Simulation summary

## MnGa2Se2S2 (space group C2)
r²SCAN results
mean Bader charge on manganese atoms: 1.19 e
mean Bader charge on gallium atoms: 1.20 e
mean Bader charge on selenium atoms: -0.82 e
mean Bader charge on sulfur atoms: -0.98 e

## K3PrNd2S6 (space group C2/m)
r²SCAN+rVV10 results
shortest Nd–S distance: 2.86 angstrom
shortest Pr–S distance: 2.88 angstrom
shortest K–S distance: 3.19 angstrom